one-shot HSE06 on r2SCAN+rVV10 orbitals and geometries predicts that a free-standing (100) film of 4 cation layers cut from cubic (Fm-3m) HfO2 (bare) (remark: not checked against measurements; the film left that phase as it relaxed, and what it became depends on the search; the k-mesh can miss a band edge) has an IP (average of both sides) of 8.38 eV, an average electron affinity (EA) of the top and bottom surfaces of 2.88 eV and a theoretical energy band gap (counting any surface states) of 5.5 eV. r2SCAN on r2SCAN+rVV10 geometries predicts that an N atom (bonded to 2 H and C) of gaseous isopropylamine (iPrNH2) (isolated molecule) has a Bader atomic charge q(N) in the electronic ground state of -1.17 e and a final-state Bader charge of N, including the core-hole charge of -1.17 e. rev-vdW-DF2 predicts that the band of the bend of OH bonded to two Sr and Ti (the higher in wavenumber of 2 such; 4 modes per cell) on hydroxylated tetragonal SrTiO3(001), SrO-ended, with 3.3 OH that bridge two Sr and 3.3 lattice OH per nm² (1.2 nm² per periodic cell) (remark: not checked against measurements; the real surface's full reconstruction is left out) has an IR intensity per cell with the field normal to the surface of 1.3 km/mol. PBE0-D3(BJ) gives the gas-phase reaction Ir(iPr-amd)(CO)2 + H2 → IrH(CO)2 + HiPr-amd (iPr-amd: N,N'-diisopropylacetamidinato) an imaginary frequency of the transition state (absolute value) of 239 cm⁻¹, a r_TS(H-H, breaking) of 0.858 Å, a d_TS(Ir-N), breaking bond of 2.581 Å, a d(N-H) of the forming bond in the transition state of 1.780 Å and a d(Ir-H) of the forming bond in the transition state of 1.827 Å. rev-vdW-DF2 predicts that HfCp(NMe2)3 adsorbed on bare cubic TaN(100), distorted (not dissociated, surface concentration 0.65E14 cm-2) (remark: the thin slab distorts; the surface is metastable, as it has a lower form; a bond of the surface opens) has a shortest Hf-N bond length between adsorbate and surface of 2.06 Å. ωB97M-V/SMD//B3LYP-D4 predicts that the second transition state in the aqueous cleavage of the Ti-O bond of Ti(OH)3-OTi(OH)3 (a cluster model of TiO2) by HCl (3 further explicit waters, etchant at 1 mol/L, its parts already together, a path on which the metal first binds the new group; at this point: H transfer) has a WBI(Ti–O_leaving) of 0.49, an intrinsic atomic orbital partial charge on the central titanium atom of 1.46 e and a charge of the departing O atom in the intrinsic atomic orbital basis of -0.78 e. DD-RSH-CAM gives a Pt interstitial (Pt_i) in periclase (magnesium monoxide) (remark: a lower state may be missing; a charge may not be stable; this method missed its lab check on levels) a full width at half maximum of the emission band at 300 K for electron capture at charge +1 of 0.82 eV. r2SCAN+rVV10 predicts that atomic H adsorbed on Si(111), with one CH3 on each top Si atom (surface coverage 0.87 /nm²) (remark: not checked against measurements; the gap nearly closes, so it's sensitive to the cell and method; at best metastable, as a reacted form is lower in r2SCAN+rVV10; a bond of the surface opens) has an energy of adsorption, negative when adsorption is favorable of -0.48 eV and a ΔE_ads relative to ½ H2(g) of 1.85 eV. r2SCAN+rVV10 predicts that H2O adsorbed on a full inhibitor layer of methanesulfonic acid (bound by MeSO3H → CH3SO3* + ½ H2; 6.1 per nm²) on clean tungsten (110) surface (in-plane cell area 1.48 nm²) (remark: includes a rearrangement of the surface) has a shortest O–W distance between the molecule and the surface (O in the molecule, W in the surface) of 2.14 Å, a shortest H–O distance between the molecule and the surface (H in the molecule, O in the surface) of 1.86 Å and a Bader net charge of the adsorbate of 0.07 e. r2SCAN predicts that O at an interstitial site in amorphous In-Ga-Zn oxide (In:Ga:Zn = 10:1:1 at. ratio) (at a site where it rests at charge 0 as a peroxide ion, with O bonded to In at 2.24 Å, Ga at 2.26 Å, In at 2.27 Å, and O bonded to In at 2.14 Å, In at 2.29 Å) (remark: a learned potential made the glass; not checked against measurements, and a related check on crystals missed; the RPA puts such levels lower in energy; one site in one model) has a (-2/0) level's depth below the conduction band minimum of 0.30 eV. ωB97M-V//ωB97X-D3(BJ) gives the gas-phase dissociation GaH3(NH3)⁺ (in loosely held pieces) → GaH2(NH3) + H⁺ (remark: not checked against measurements) a reaction energy for dissociation at 0 K of 8.45 eV. harmonic transition-state theory on rev-vdW-DF2 predicts that the formation of MoCl3* and NH3* from Mo(NH3)Cl3* on the Mo/N-terminated (001) facet of β-phase Mo2N (remark: this method missed its lab check on barriers; the barrier may be far too high, as the path may not begin at the reactant's lowest pose) has a log10 k_fwd (s⁻¹) at 200 °C of 4.7, a log10 k_fwd (s⁻¹) at 300 °C of 6.1 and a log10 k_fwd (s⁻¹) at 400 °C of 7.0. CCSD(T)//ωB97X-D3(BJ) predicts that the gas-phase electron-impact dissociative ionization e + SiOCl2 → SiOCl⁺ + Cl + 2e (remark: not checked against measurements) has a thermodynamic threshold (T = 0 K) of 13.56 eV. DD-PBE0 on HSE06 geometries predicts that a C atom occupying an O lattice site complexed with a N atom occupying an O lattice site (C_O–N_O) in α-aluminum(III) oxide (charge 0, spin 1/2, about C1 symmetry, nucleus: Al with 5 O at 1.85 to 2.06 Å, 2.38 Å from the atom with the most spin) (remark: the isotropic part lacks core polarization) has an isotropic hyperfine parameter a for ²⁷Al of 36.9 MHz and a ²⁷Al dipolar hyperfine coupling b (A_∥ = a_iso + 2b) of 7.44 MHz. r2SCAN predicts that a W vacancy in a stack of monoclinic HfO2(010) between W(110) electrodes (interface 1, first electrode layer from the oxide, 2 oxygen and 8 tungsten neighbours, N = 9.4×10¹³ cm⁻²) (remark: one site in one model; only its sign was checked against measurements) has a shift in electron barrier height (positive if the EWF increases) of -0.08 eV. PBE0-D3(BJ)//ωB97X-D3(BJ) gives the dissociative attachment process e + ZnH(CF3) → H + Zn(CF3)⁻ in the gas phase (remark: not checked against measurements) a thermodynamic threshold (T = 0 K) of 1.55 eV. r2SCAN+rVV10 predicts that the band of the O-C stretch of CH3 bonded to O (mixed with the skeletal bend at Si bonded to C and three O; 2 modes per cell) at the reacting site after the step O-H* + Si(nPr)(OMe)3 → O-Si(nPr)(OMe)2* + MeOH on α-cristobalite SiO2(101) slab bearing 4.9 single silanols (≡Si-OH) per square nanometer of surface (1.6 nm² per periodic cell) (remark: such values missed their lab check in r2SCAN+rVV10; the product may have lower forms) has a mean harmonic wavenumber weighted by IR intensity of 1090 cm⁻¹ and a harmonic freq. (deuterated, H → D) of 1099 cm⁻¹. PBE0-D3(BJ)//ωB97X-D3(BJ) gives the gas-phase dissociative ionization e⁻ + Si(NEt2) → Si⁺ + NEt2 + 2 e⁻ (remark: not checked against measurements) a thermodynamic threshold (T = 0 K) of 12.00 eV. ωB97X-D3(BJ) gives an intermediate of the gas-phase ligand exchange Rh(cod)Cp + AlCl3 → Rh(cod)Cl + AlCpCl2 (singlet, with both the old and the new bonds; cod: 1,5-cyclooctadiene) an Al–C distance (bond formed in the reaction) of 2.02 Å and a Mayer bond order for the aluminum–carbon bond established in the course of the reaction of 0.94. PBE0-D3(BJ)//ωB97X-D3(BJ) gives the TiCl4·HN(CH3)2 adduct preceding gas-phase protolysis to Ti(N(CH3)2)Cl3 and HCl (S = 0) (remark: not checked against measurements) an enthalpy at 298 K with respect to the infinitely separated reactants of -80.0 kJ/mol. PBEsol on r2SCAN geometries predicts that Co on Si's site in TiSi2 (space group Fddd) has a local magnetic moment on Co of 0.68 μB. rev-vdW-DF2 predicts that the elementary step CH3OH* → CH3* + OH* on the Ru/Si-terminated (110) surface of RuSi in the CsCl structure type (remark: not checked against measurements) has a reaction energy relative to isolated adsorbed species, without coadsorbate interactions of -0.37 eV. transition-state theory on optB88-vdW//r2SCAN+rVV10 (no better than guessing on published processes) gives the initial uptake of tricarbonyl(2,3-dimethylbutadiene)ruthenium after the inhibitor bis(dimethylamino)dimethylsilane (100 Pa; a layer with a one-molecule gap in each cell wherever it stays) on bare (100)-oriented TiN relative to amorphous Si3N4 with surface group densities of 4.3 nm⁻² for NH2 and 4.3 nm⁻² for NH (partial pressure of the precursor: 10 Pa) (remark: r2SCAN+rVV10 missed its lab check on sticking probabilities; first steps on ideal surfaces, not a film's selectivity; one patch of a glass that a learned potential made; the slab has a lower form; this approach missed its lab check on selectivity; uptake on TiN(100) is rough) a decimal log of the ratio of uptake rates on TiN(100) and on Si3N4 at 250 °C of -8.6 and a decimal log of the ratio of uptake rates on TiN(100) and on Si3N4 at 350 °C of 10.6. PBEsol gives the jump of one solute Mo atom into a neighboring Rh vacancy in Rh (space group Fm-3m) (2.69 Å jump with fractional vector 0, 0.5, 0.5) (remark: not checked against measurements) an energy barrier E_b of 2.21 eV. r2SCAN gives phosphorus at the Σ9 (114)[1-10] symmetric tilt grain boundary in bcc molybdenum (one impurity atom per 0.84 nm²) (remark: not checked against measurements) a surface binding energy of the solute relative to a substitutional site in bulk Mo, negative for binding, at the most stable site on either fracture surface of -3.18 eV. ωB97M-V//ωB97X-D3(BJ) predicts that gaseous (CH3)3CNCHCHN (remark: not checked against measurements) has an adiabatic ionization potential (cation consists of loosely bound fragments) of 5.90 eV. rev-vdW-DF2 + harmonic transition-state theory gives subsurface H migration toward the (111) surface of Al (H_sub → H_ads without quantum tunneling, 2.0 atoms nm⁻², minimum-energy sites, subsurface site taken within the first 2.15 Å) a decimal logarithm of the rate constant k in reciprocal seconds at 200 °C of 12.1, a decimal logarithm of the rate constant k in reciprocal seconds at 300 °C of 12.3 and a decimal logarithm of the rate constant k in reciprocal seconds at 400 °C of 12.5. ωB97M-V//ωB97X-D3(BJ) predicts that gaseous GeH3(tBu) (name: (tert-butyl)germane) has an E(cation//cation) − E(cation//neutral) of -0.97 eV. CCSD(T)//ωB97X-D3(BJ) gives gaseous CrS3 (name: chromium trisulfide) (remark: not checked against measurements) an electron affinity (adiabatic) of 3.68 eV. B2GP-PLYP-D3(BJ)//ωB97X-D3(BJ) gives the gas-phase dissociative electron attachment e⁻ + GaMe2(SiCl3) → GaMe2⁻ + SiCl3 (remark: not checked against measurements) a thermodynamic threshold (T = 0 K) of 2.21 eV. r2SCAN+rVV10 gives the reaction S-S + HF → S-F + H-S of one molecule with one S-S bond in GeS2 glass (at one 2.05 Å bond picked as typical, with the attacked S bonded to 1 S and 1 Ge, and the leaving S to 2 S at an angle of 107° to the bond, in the product) (remark: a learned potential made the glass) an internuclear distance r(S–S), attacked atom to leaving atom of 3.67 Å, a separation between the S under attack and the incoming molecule's F of 1.65 Å, a distance d(F–H) between the molecule's F and the H being transferred of 3.70 Å and a S(leaving)–H(transferred) distance of 1.35 Å. HSE06 on r2SCAN geometries predicts that an H atom (of a hydroxyl; nearest O at 0.987 and 1.78 Å; its O has In at 2.13 Å (which has 5 O), In at 2.19 Å (6 O)) at interstitial H (charge +1; as a hydroxyl; nearest metals In at 2.6 Å, In at 2.6 Å, In at 2.9 Å, Ga at 3.1 Å and In at 3.1 Å) in low-density amorphous structure of InGaZnO4 at 5.24 grams per cubic centimetre (remark: such values missed their lab check, which had only other elements; a learned potential made the glass) has a C_Q(²H) of 0.226 MHz and an EFG asymmetry parameter η of 0.12.